DFT results

At the rev-vdW-DF2 level, the transition state for O diffusion into Ni/Si-terminated NiSi(111) (axes b < a < c, 1.3 O atoms/nm², between its most stable site up to 2.15 Å deep and that 2.15 to 4.3 Å deep) (remark: the saddle leads to a state with a displaced host atom) shows a largest shift in a host atom's position of 1.64 Å and a strain energy in the host matrix of 2.71 eV.